Simulation summary

Within r²SCAN, Al4GeAs2Se in I-4 is found to have a formation energy of -0.53 eV per atom.

rhombohedral InZn₂SbO₆ in R3, rhombohedral was studied in HSE06, where its formation energy equals -1.50 eV per atom.

tetragonal CdNi in P4/mmm, tetragonal was studied in r²SCAN, where its formation energy equals 0.08 eV per atom.

Within r²SCAN, orthorhombic Zr₂MgN₃ in Immm, orthorhombic is found to have a formation energy of -1.73 eV per atom.

orthorhombic Sn₂O in Imma, orthorhombic was studied in r²SCAN, where its formation energy equals -0.56 eV per atom.

Within r²SCAN, Sr2AuSi3 in P6/mmm is found to have a formation energy of -0.68 eV per atom.

Within r²SCAN, monoclinic Na₃LiMg₄Al₂P₆O₂₄ in C2, monoclinic is found to have a formation energy of -2.72 eV per atom.

Experimentally, MnWO4 (P2/c) has a formation enthalpy of -1305 kJ/mol, or -2.254 eV/atom (monoclinic, 298 K). Within r2SCAN+U, wolframite-type manganese tungsten oxide is found to have a formation energy of -2.25 eV per atom.

monoclinic MoVCuO₆ in C2, monoclinic was studied in r²SCAN, where its formation energy equals -1.95 eV per atom.

cubic LiSbSe₂ in Fd-3m, cubic was studied in r²SCAN, where its formation energy equals -0.70 eV per atom.

orthorhombic vanadium difluoride in Pmn2₁, orthorhombic was studied in r2SCAN+U, where its formation energy equals -2.97 eV per atom.

Within PBEsol, cubic Ni₃CoH₈ in Pm-3m, cubic is found to have a formation energy of -0.05 eV per atom.

In the lab, CaO (lime, Fm-3m) shows a formation enthalpy of -634.92 kJ/mol, or -3.2903 eV/atom (298.15 K). Within HSE06, hexagonal burnt lime in P6₃/mmc, hexagonal is found to have a formation energy of -2.91 eV per atom.

Within r²SCAN, BaSrF4 in P4/mmm is found to have a formation energy of -4.20 eV per atom.

Within r2SCAN+rVV10, orthorhombic ZrScSbTe in Pmma, orthorhombic is found to have a formation energy of -1.06 eV per atom.

orthorhombic dicalcium germanate in Pnma, orthorhombic was studied in r²SCAN, where its formation energy equals -2.80 eV per atom.

monoclinic V₃TaBi₄O₁₆ in P2, monoclinic was studied in r2SCAN+U, where its formation energy equals -2.13 eV per atom.

cubic CuLiSb in F-43m, cubic was studied in r²SCAN, where its formation energy equals -0.35 eV per atom.

Within r²SCAN, 3R-silver indium oxide is found to have a formation energy of -1.24 eV per atom.

orthorhombic Al₄GaP₅ in Cmc2₁, orthorhombic was studied in HSE06, where its formation energy equals -0.69 eV per atom.

Within r2SCAN+rVV10, U8VMo2Tc in Pmmm is found to have a formation energy of -0.03 eV per atom.

hexagonal CdScSbTe in P6₃mc, hexagonal was studied in r²SCAN, where its formation energy equals -0.80 eV per atom.

Within r²SCAN, triclinic NbTaO₅ in P-1, triclinic is found to have a formation energy of -2.99 eV per atom.

Within r²SCAN, tetragonal ZnNi₂Fe in P4/mmm, tetragonal is found to have a formation energy of -0.15 eV per atom.

Within r²SCAN, hexagonal Sc₄SiN₃ in P6₃/mmc, hexagonal is found to have a formation energy of -1.78 eV per atom.

CuPt-ordered AlInP₂ was studied in r²SCAN, where its formation energy equals -0.53 eV per atom.

Within r²SCAN, TiNbMn2Co4 in P4/mmm is found to have a formation energy of -0.30 eV per atom.

Within HSE06, spinel zinc aluminum sulfide is found to have a formation energy of -1.18 eV per atom.

CaCuP in P63/mmc was studied in r²SCAN, where its formation energy equals -1.00 eV per atom.

Within r2SCAN+rVV10, orthorhombic KCsSb in Pnma, orthorhombic is found to have a formation energy of -0.58 eV per atom.

Within PBEsol, Hf8S in P-62m is found to have a formation energy of -0.28 eV per atom.

orthorhombic CdSrO₂ in Pnma, orthorhombic was studied in r²SCAN, where its formation energy equals -2.12 eV per atom.